First-principles data

[LDA on r²SCAN+rVV10 geometries] a free-standing (001) film of 6 cation layers cut from tetragonal (P42/nmc) HfO2, indexed on a 3.6 × 3.6 × 5.2 Å cell, with 1 NH3 taken up on each face per 25 Å² cell (remark: not checked against measurements; the film left that phase as it relaxed, and what it became depends on the search): surface excess energy per unit area relative to the parent crystal and gaseous NH3 at 0 K, averaged over both sides = 0.344 J m-2, total energy referenced to the bulk monoclinic (P21/c) crystal and isolated NH3 molecules at T = 0 K = 205.5 meV per cation, reaction energy per NH3 taken up by the bare film (negative if exothermic) = -2.229 eV
[LDA on r²SCAN+rVV10 geometries] free-standing (001) slab of nonpolar orthorhombic (Pbcn) ZrO2 with 6 cation layers, indexed on a 5.0 × 5.6 × 5.2 Å cell, bare (remark: not checked against measurements; the Pbcn crystal isn't quite a minimum; the film left that phase as it relaxed, and what it became depends on the search): slab energy in excess of the bulk crystal divided by the total area of both surfaces = 1.496 J m-2, energy with respect to the bulk monoclinic (P21/c) phase = 637.7 meV per cation, absolute vacuum-level difference between the two surfaces = 0.00 eV
[r²SCAN+rVV10] a free-standing (001) film of 4 cation layers cut from polar orthorhombic (Pca21) Hf0.5Zr0.5O2, polar axis c, Hf and Zr in alternate planes, with 2 H2O taken up on each face per 26 Å² cell, faces named by its polarization as cut (remark: not checked against measurements; the film left that phase as it relaxed, and what it became depends on the search): surface excess energy per unit area relative to the parent crystal and gaseous H2O at 0 K, averaged over both sides = -0.143 J m-2, total energy referenced to the bulk monoclinic (P21/c) crystal and isolated H2O molecules at T = 0 K = -19.6 meV per cation
[r²SCAN on r²SCAN+rVV10 geometries] a free-standing (0001) film of 6 cation layers cut from wurtzite (P63mc) AlN, 2×2 cell, with 2 × (NH2⁻ added on the positive face and H⁺ added on the negative face) per 33 Å² cell (remark: not checked against measurements; unsure, as the film's gap is nearly or fully closed in r2SCAN+rVV10; includes the effect of the field from its faces' net charge): surface excess energy per unit area relative to the parent crystal and gaseous NH3 at 0 K, averaged over both sides = 1.319 J m-2, total energy referenced to the bulk P63mc wurtzite crystal and isolated NH3 molecules (T = 0 K) = 228.6 meV per cation, energy of reaction of the pristine film with NH3, per charge pair formed on its faces (negative if exothermic) = -5.225 eV
[r²SCAN+rVV10] unsupported (-201) nanosheet of 2 cation layers taken from the θ polymorph of Al2O3 (C2/m), indexed on a 11.8 × 2.9 × 5.6 Å cell, bare (remark: not checked against measurements; the film left that phase as it relaxed, and what it became depends on the search): slab energy in excess of the bulk crystal divided by the total area of both surfaces = 1.240 J m-2, energy relative to the bulk α (corundum, R-3c) phase = 872.2 meV per cation, absolute vacuum-level difference between the two surfaces = 1.65 eV
[LDA on r²SCAN+rVV10 geometries] a free-standing (10-10) film of 2 cation layers cut from wurtzite (P63mc) GaN, bare (remark: not checked against measurements; the film left that phase as it relaxed, and what it became depends on the search): slab energy in excess of the bulk crystal divided by the total area of both surfaces = 1.665 J m-2, E_rel (ref. bulk WZ, P63mc) = 858.5 meV per cation, absolute vacuum-level difference between the two surfaces = 0.00 eV